Computed values

Within r2SCAN+SOC, Al_Zn in Zn2Ni2Ca3Sb4 (space group P-3m1) (substitution level 1/6) is found to have a density of electronic states g(E) within roughly 0.4 eV on either side of the Fermi level of 0.446 states/eV per atom.
Si_As (4-fold site) in NiCoLaAs2 (space group Cmme) (substitution level 1/12) was studied in r2SCAN+SOC, where its density of electronic states g(E) within roughly 0.4 eV on either side of the Fermi level equals 0.601 states/eV per atom.
Vanadium at the Hf position in Ag3HfS4 (space group P-43m) (substitution level 1/4) was studied in HSE06, where its density of electronic states g(E) within roughly 0.4 eV on either side of the Fermi level equals 0.496 states/eV per atom.
Al_Si in Ag2SrGeSi (space group I4mm) (substitution level 1/5) was studied in r2SCAN, where its density of electronic states g(E) within roughly 0.4 eV on either side of the Fermi level equals 0.327 states/eV per atom.
Within HSE06, Cu_Fe in ZnFeY2C (space group P4/mmm) (substitution level 1/6) is found to have a density of electronic states g(E) within roughly 0.4 eV on either side of the Fermi level of 0.363 states/eV per atom.
Within PBEsol, neutral V_Zr in InZr3B (space group Pm-3m) (35-atom supercell) is found to have a density of electronic states g(E) within roughly 0.4 eV on either side of the Fermi level of 0.610 states/eV per atom.
Mn3Al5 (space group P4/mmm) was studied in SCAN+rVV10, where its density of electronic states g(E) within roughly 0.4 eV on either side of the Fermi level equals 0.456 states/eV per atom, its near-EF spin polarization equals -38.83 % and its max. atomic spin moment ms equals 2.770 Bohr magnetons.
Within rVV10, I_Te (4-fold site) in TaTe2Br2 (space group C2/m) (substitution level 1/16) is found to have a density of electronic states g(E) within roughly 0.4 eV on either side of the Fermi level of 0.319 states/eV per atom.